Simulation summary

HfSe2 (P21/c), -1% biaxial strain in the (100) plane | PBE (remark: doubtful) | static dielectric constant: 24.2; vs experiment: unstrained HfSe2 (CdI2 type, P-3m1): static permittivity = 38.2 (in the basal plane, 298 K, from oscillator fit to reflectance, infrared reflectance)
WTaC$_2$ (R-3m), under biaxial strain of -1.5% in the (10-10) plane | PBEsol | density of states within about 0.2 eV of the Fermi level: 0.360 states/eV per atom | mean Fermi velocity: 7.664 10⁵ m/s | energy relative to the unstrained cell: 10.43 meV/atom | mean in-plane stress, positive in tension: -10.81 GPa
CoCdO$_2$ (Pmmm), under 4.5 GPa | SCAN | largest spin moment on one atom: 2.662 μB
Cd$_2$SSe (P4/mmm), under 6 GPa | PBEsol | density of states within about 0.2 eV of the Fermi level: 0.116 states/eV per atom
RhRu (Pm-3m) | r2SCAN | density of states at the Fermi level: 1.487 states/eV per atom | mean Fermi velocity: 4.523 10⁵ m/s | spin polarisation near the Fermi level: -30.51 % | largest spin moment on one atom: 1.347 μB
β-trigermanium tetranitride | LDA | calculated band gap: 2.26 eV
GeSb$_2$Se$_4$, sheet | MS2 | calculated smallest direct gap: 0.438 eV
face-centered cubic elemental rhodium | r2SCAN | bulk modulus: 275 GPa; vs experiment: bulk modulus = 269 GPa
hcp metallic silver (P6$_3$/mmc) | LDA (remark: doubtful) | mean Fermi velocity: 13.52 10⁵ m/s
W$_2$Zr (Fd-3m), under biaxial strain of -3.6% in the (001) plane | PBE | density of states within about 0.2 eV of the Fermi level: 0.470 states/eV per atom | energy relative to the unstrained cell: 50.08 meV/atom | mean in-plane stress, positive in tension: -12.36 GPa
cubic perovskite barium metatitanate, uniaxial [110] strain of +1.5% | PBEsol | hole mass (harmonic mean over directions): 1.120 m_e | energy relative to the unstrained cell: 2.374 meV/atom | uniaxial stress, positive in tension: 4.261 GPa
CdNa$_2$Ge (F-43m), with the lattice vectors of Na$_2$CdPb | PBEsol | calculated band gap: 0.00 eV
Zn$_5$CdSeTe$_5$ (P3m1), under biaxial strain of +2.4% in the (11-20) plane | PBEsol | volume: 28.8 Å³/atom
Ru$_2$LaLiO$_6$ (Imm2) | optB88-vdW | density of states within about 0.2 eV of the Fermi level: 0.757 states/eV per atom | spin polarisation near the Fermi level: -6.08 % | largest spin moment on one atom: 0.770 μB
Al$_2$Ti$_8$C$_3$N$_3$ (P-3m1), with the lattice vectors of Hf$_8$Al$_2$C$_3$N$_3$ | PBEsol (remark: doubtful: the average over energy may be far from the value at the Fermi level itself, and can even change the other way) | density of states within about 0.4 eV of the Fermi level: 0.477 states/eV per atom
Mo$_2$W$_3$TaN$_6$ (P3m1) | PBEsol | volume: 10.1 Å³/atom
Al3As2Sb (I-4m2) | PBE+D3(BJ) (remark: without LO-TO splitting) | highest zone-center phonon frequency: 371 cm-1
GaSc$_5$N$_6$ (P2/m) | GW (G0W0@PBE) | calculated smallest direct gap: 1.188 eV
TiPd$_2$PtSi$_4$ (Pm) | SevenNet-l3i5 (machine-learned potential) (remark: doubtful: it relaxed to a cell whose proportions differ from the given one's by over 8%) | shear modulus (Hill average): 39.75 GPa | Young's modulus (Hill average): 108.2 GPa | Poisson's ratio (Hill average): 0.361 | longitudinal speed of sound in a polycrystal: 4.889 km/s | transverse speed of sound in a polycrystal: 2.280 km/s | elastic Debye temperature: 307.1 K
KLaHf2O6 (Amm2) | PBEsol | lattice constant a: 8.219 Å | lattice constant b: 5.742 Å | lattice constant c: 5.769 Å | density: 7.696 g/cm³ | mean distance to the nearest neighbour: 2.173 Å
wurtzite aluminum monophosphide | GW (G0W0@PBE) | calculated smallest direct gap: 3.260 eV; vs experiment: AlP (phase not stated): smallest direct gap = 3.62 eV (77 K)
MnCsAsO$_4$ (Pnma) | PBE+U | largest spin moment on one atom: 4.580 μB
BaAl2SnO6 (P4/mmm) | rSCAN | density of states within about 0.2 eV of the Fermi level: 0.162 states/eV per atom
ScGaO$_3$ (C2/m) | LDA | calculated band gap: 3.99 eV